Simulation summary

a-SiO2 (4.1 OH/nm²), (cyclopentadienyl)tris(dimethylamido)hafnium adsorbed on a full inhibitor layer of (dimethylamino)trimethylsilane (bound by SiMe3(NMe2) + H* → SiC3H9* + C2H7N; 2.8 per nm²), supercell area of 1.45 nm²
functional: transition-state theory on HSE06-D3(BJ)//r²SCAN+rVV10
remark: not checked against measurements; one patch of a glass that a learned potential made; the slab has a lower form; with estimated vibrations
log10 of the rate constant of molecular desorption in s⁻¹ (150 °C): 12.3